First-principles data

Q: What does rev-vdW-DF2 give for cyclo[CCH(O)CH2CH2CCHCH2CH2](ads) on Rh(100) (remark: this method missed its lab check; some starts fell apart, so it may be short-lived)?
A: The formation energy (against H2O(g), CH4(g) and H2(g)) is 6.47 eV.

Task: estimate the RPBE//rev-vdW-DF2 result for CH3O adsorbed on CO-precovered Ir(111) with 3.9 CO per nm² (1.03 nm² surface supercell) (remark: the same calculation in rev-vdW-DF2 missed its lab check on clean surfaces).
Answer: formation energy (against CH4(g), H2O(g) and H2(g)) 2.20 eV and change in adsorption energy from the clean surface (positive if weaker) 0.21 eV